Crystal, Symmetry, Case, Theory, Result
ScZnAlC2, P-4m2, at p = 1.5 GPa, PBE0, calculated minimum vertical band gap 2.167 eV
KScZr2O6, Amm2, -, TPSS, CBM effective mass 1.55 mₑ
Cs2NaInCl6, P4/mmm, at 8 GPa, DFT-PBEsol, CBM effective mass 0.46 mₑ
ordered Sn0.5Ge1.5SiN4, Pm, shear strain of +6.75% between the [001] and [010] directions, hybrid DFT (HSE06), calculated VBM–CBM gap 3.67 eV